| compound | system | method | distance between the Mo-Mo neighbours that the load stretches most (at 0% strain) [Å] | largest void radius r_void to the nearest atomic center at ε = 0% [Å] |
|---|---|---|---|---|
| the Σ5 (310)[001] symmetric tilt grain boundary in bcc Mo | pulled along its normal at 0 K with the lateral lattice held, 26-site bicrystal 3.2 Å across at its narrowest with boundaries 13 Å apart, 450 eV cutoff, strain counted from the clean bicrystal's length | r2SCAN meta-GGA | 2.53 | 2.1 |